{"compound": "(111) antifluorite K2IrBr6 surface", "system": "17.6 Å film", "method": "r2SCAN+SOC", "workfunction [eV]": 5.9}
{"compound": "(110) V4Mo5 surface", "space_group": "C2/m, No. 12", "system": "14.9 Å film", "method": "DFT-HSE06", "workfunction [eV]": 4.0}
{"compound": "(001) NbV2Ga2 surface", "space_group": "C2/m, No. 12", "system": "4.8 Å film", "method": "DFT-HSE06", "workfunction [eV]": 3.0}
{"compound": "RhAuIn4", "system": "(101) film, about 7 Å thick ({111} on the underlying cubic axes), with Al for the outermost In", "method": "DFT-HSE06", "workfunction [eV]": 4.0}
{"compound": "(11-20) Ru5Ni3 surface", "space_group": "P3m1, No. 156", "system": "5.3 Å film", "method": "DFT-r2SCAN", "remark": "doubtful", "workfunction [eV]": 4.4}
{"compound": "(100) Mn2Pt5Zn surface", "space_group": "Pbam, No. 55", "system": "13.6 Å film", "method": "DFT-HSE06", "workfunction [eV]": 4.5}
{"compound": "(11-20) Sc4Ag2ZnGa surface", "space_group": "R-3m, No. 166", "system": "9.5 Å film", "method": "DFT (LDA)", "workfunction [eV]": 4.0}
{"compound": "PtCu2", "space_group": "I41/amd", "system": "(001) surface, 5.6 Å film", "method": "DFT-PBEsol", "workfunction [eV]": 5.4}